Computed values

crystal & symmetry & case & method & remark & result \\
\hline
sixth transition state in the aqueous cleavage of the Si-N bond of SiF3-N(SiH3)2 (a cluster model of silicon nitride) by water (helped by F⁻) & - & 3 further explicit waters, etchant at 1 mol/L, associative path; at this point: Si-N breaks & B3LYP-D4/C-PCM & - & silicon–nitrogen separation along the bond to the leaving group 2.299 Å; magnitude of the imaginary wavenumber 187 cm⁻¹ \\
low quartz (O$_2$Si) & - & C–Ge defect pair ($\mathrm{C_{Si}}$–$\mathrm{Ge_{Si}}$), charge -1, spin 1/2, about C1 symmetry, nucleus: O with 1 Si at 1.58 Å and 1 Ge at 1.80 Å, 1.8 Å from the atom with the most spin & HSE06 & this charge is never the stable one & spin-up minus spin-down p occupation in the atom's PAW sphere 0.017 electrons \\
reaction in water of the HF$_2$⁻ anion with the silicon nitride model compound Si(NHSiH$_3$)$_2$(NH$_2$)-NH$_2$ to break the Si–N bond & - & 3 further explicit waters, etchant at 1 mol/L, an alternative to the lowest path found, associative path & DLPNO-CCSD(T)/CBS//B3LYP-D4 plus ωB97M-V/SMD solvation & this method missed its lab check; ωB97M-V's Si-N barriers are far below those from measured etch rates & largest free energy barrier at 25 °C measured from the reactants or any preceding minimum 44.1 kJ/mol \\
Si(100)-(2×1), with one Cl on each dimer atom & - & etch step (*Si)2(*SiCl)Si• + SF6(g) → (*Si)2(*SiCl)SiF + SF5(g) (the dangling bond taking F from SF6), 1.18 nm² cell & transition-state theory on RPBE//r²SCAN+rVV10 & r2SCAN+rVV10 missed its lab check on barriers; semilocal DFT tends to lower or remove radicals' barriers & log10 of the reaction rate per free site in s⁻¹ from the gas phase at 1 Torr and 25 °C -3.2; log10 of the reaction rate per free site in s⁻¹ from the gas phase at 1 Torr and 250 °C -0.2; log10 of the reaction rate per free site in s⁻¹ from the gas phase at 1 Torr and 600 °C 1.6 \\
CW & P$\bar{6}$m2, no. 187 & unsupported (10$\bar{1}$0) film with a thickness of 1.77 nm, made, 14 atomic layers, unlike faces with the top one C-terminated & RPBE on rescaled r²SCAN geometries & functionals differ widely on its moments & maximum atomic magnetic moment 0.06 Bohr magnetons; min. on-site moment μ$_{min}$ (negative if antiparallel to μ$_{max}$) 0.00 Bohr magnetons; net total of the atom-resolved magnetic moments (14-atom cell) 0.07 Bohr magnetons \\
rock salt MgO & - & S-on-O substitution ($\mathrm{S_{O}}$), net spin 0 μB at charge +4 and 1 μB at charge +3 & DD-r²SCAN & a lower electronic state was found; one charge is never the lowest (negative U); an unsure charge correction; such values missed their lab check & Franck–Condon relaxation energy in charge state +4 after a vertical transition from charge state +3 3.79 eV; Franck–Condon relaxation energy in charge state +3 after a vertical transition from charge state +4 3.24 eV \\
the reaction AlCpCl* → AlCl* + (Cp)* on Al/Sc-terminated Al3Sc(111) & - & - & optB88-vdW//rev-vdW-DF2 & this method puts whole depositions too far uphill & reaction energy E$_{rxn}$, non-interacting separate adsorbates -0.54 eV \\
single Mo-for-W substitution 5.1 Å under the terminating Si plane of tetragonal WSi$_2$(112) & - & - & rev-vdW-DF2 & - & perpendicular height of molybdenum measured from the outermost atoms of the clean surface -5.11 Å; Mo displacement from the ideal lattice site 0.00 Å; shortest Mo–Si distance 2.58 Å; partial charge on Mo from Bader analysis 0.15 e; Δr$_{max}$ (host atoms) 0.19 Å \\
amorphous HfO$_2$ with 6.7 OH/nm² & - & reaction [C4H10O3P]H* + Ru(EtCp)2 → [C4H10O3P]Ru(EtCp)* + EtCpH (Ru(EtCp)2 = bis(ethylcyclopentadienyl)ruthenium) at a full inhibitor layer of butylphosphonic acid (bound by BuPO3H2 + OH* → PC4H10O3* + H2O; 3.3 per nm²), 1.19 nm² cell & ωB97M-V//r²SCAN+rVV10 & not checked against measurements; one patch of a glass that a learned potential made & reaction energy to the adsorbed products, relative to the separated reactants 0.87 eV; E(separated products) − E(separated reactants) 1.69 eV \\
isolated C⁰–Te⁰ atom pair & - & lowest electronic state found, relative to the separate atoms & scalar-relativistic PBE0 & not checked against measurements & E$_{int}$ at R = 1.6 Å -2.635 eV; E$_{int}$ at R = 1.8 Å -4.586 eV \\
O-site N in amorphous In-Ga mixed oxide ([In]:[Ga] = 3:1) & - & at an O site originally bonded to Ga at 1.93 Å, In at 2.14 Å, In at 2.16 Å, In at 2.27 Å, Fermi level at the conduction band minimum, against ½N2 and ½O2 & r2SCAN & a learned potential made the glass; not checked against measurements, and a related check on crystals missed; a single hole may be bound too weakly; one site in one model & energy of formation for charge state 0 4.70 eV \\
scission of surface-bound CCHCH(O)CHCCC into surface-bound CCHCH(O)CHCC and a carbon adatom on Ru(10$\bar{1}$1) & - & - & harmonic transition-state theory on rev-vdW-DF2 & this method missed its lab check on barriers & log10(k$_f$/s⁻¹) at 200 °C -1.2; log10(k$_f$/s⁻¹) at 300 °C 1.3; log10(k$_f$/s⁻¹) at 400 °C 3.1; common logarithm of the rate constant of the back reaction in s⁻¹ per site, at 300 °C and unit coverages -5.9 \\
zinc blende AlAs & F$\bar{4}$3m, no. 216 & Hf-on-Al substitution ($\mathrm{Hf_{Al}}$) & DD-RSH-CAM & spin-orbit coupling matters here, and is left out; less sure for a partly filled d or f shell; this method missed its lab check & (+/0) defect level above the top of the valence band 1.85 eV; (+/0) defect level below the bottom of the conduction band 0.38 eV \\
V_O with added N near the a-Al$_2$O$_3$/a-InGaZnO$_4$ interface & - & 2.4 Å into the amorphous InGaZnO4 from interface 1 & HISS & one site in one model; a metastable level in HSE06; the glass itself may hold the carrier; includes a wider rearrangement of the stack; the same calculation in HSE06 missed its lab check & +1/0 CTL referenced to the VBM of amorphous InGaZnO$_4$ 2.57 eV \\
amorphous InGaZnO$_4$ with 6.9 OH groups/nm² & - & C atom (bonded to H, O and 2 C) of intact adsorbed iPrOH, coverage 0.86 per nm² & HSE06 ΔSCF on r²SCAN+rVV10 geometries & its lab check passed, but had no case like this; one small patch, and a learned potential made the glass; the surface is metastable, as it has a lower form & C 1s binding energy (referenced to the vacuum level of the adsorbate-free surface, calibrated to one measured line) 291.89 eV \\
adsorbate cyclo[CH(SiCl)CHCHCHCH] on a CoSi$_2$(110) slab with Co and Si both in the terminating layer & - & - & rev-vdW-DF2 & this method missed its lab check & ΔE$_f$ [HCl(g)/SiH$_4$(g)/CH$_4$(g)/H$_2$(g) reference] 3.48 eV \\
the reaction CH2OH* → CH2* + OH* on Si-terminated C49-TiSi2(021) (axes a < c < b) & - & - & optB88-vdW//rev-vdW-DF2 & not checked against measurements & reaction energy E$_{rxn}$, non-interacting separate adsorbates -1.25 eV \\
Si vacancy close to the SiO$_2$/strained Si$_{0.75}$Ge$_{0.25}$(001) interface (in-plane lattice constant of Si) & - & 4.8 Å into the Si0.75Ge0.25 from interface 2, at a site bonded to 1 Ge + 3 Si & HSE06 & one site in one model; this method missed its lab check & isotropic HFCC (29Si) of the atom with the largest spin population, charge state +1 -281.5 MHz \\
O-site N in amorphous In-Ga mixed oxide ([In]:[Ga] = 1:1) & - & mean over sites, Fermi level at the conduction band minimum, against ½N2 and ½O2 & DD-PBE0 & a learned potential made the glass; not checked against measurements, and a related check on crystals missed; a single hole may be bound too weakly & energy of formation for charge state 0 4.69 eV \\
substitutional Cr on the Se site in freestanding 2H-WSe$_2$ monolayer & - & - & dielectric-dependent range-separated hybrid r²SCAN & such values missed their lab check & (+/0) defect level above the top of the valence band 0.65 eV; (+/0) defect level below the bottom of the conduction band 1.93 eV; position of the +1/0 defect transition level relative to E$_{vac}$ -5.12 eV; (0/-) defect level above the top of the valence band 1.62 eV; (0/-) defect level below the bottom of the conduction band 0.95 eV; position of the 0/-1 defect transition level relative to E$_{vac}$ -4.14 eV \\
diamond-cubic Ge & Fd-3m & O on Ge's site, net spin 0 μB at charge 0 and 1 μB at charge -1 & HISS & it has rearranged away from the named sites; such values missed their lab check & vertical optical emission energy, conduction band to defect, charge 0 before capture 0.50 eV; vertical photoionization energy for electron emission from charge state -1 0.75 eV; vertical photoluminescence energy for hole capture at charge -1 0.31 eV; vertical absorption energy for exciting a valence band electron to the defect at charge 0 0.56 eV \\
β-Si3N4(0001) with 6.0 F and 6.0 NH per nm² & - & ligand transfer F* + Si(CH3)4 → CH3* + SiF(CH3)3, which hands CH3 to a top Si atom (originally bonded to 3 N and 1 F), 1.50 nm² cell & HSE06-D3(BJ)//r²SCAN+rVV10 & not checked against measurements & initial-state adsorption energy E$_{ads}$ (negative values indicate binding) -0.43 eV; energy of reaction between the separated reactants and the separated products 0.03 eV; energy of reaction from the isolated reactants to the adsorbed products, without desorption -0.57 eV; desorption energy (E$_{des}$) of the gas-phase product 0.60 eV \\
the reaction H2O* + I* → HI* + OH* on Al-terminated γ-TiAl(110) & - & - & optB88-vdW//rev-vdW-DF2 & not checked against measurements & reaction energy E$_{rxn}$, non-interacting separate adsorbates 0.39 eV \\
clean Si(001)-2x1 with its in-plane lattice constant changed by −1.5% & - & neutral Sn atom on Si's site, 2.29 nm² cell & r²SCAN+rVV10 & this method missed its lab check & segregation energy from the ninth to the sixth atomic layer, negative if favourable -0.02 eV \\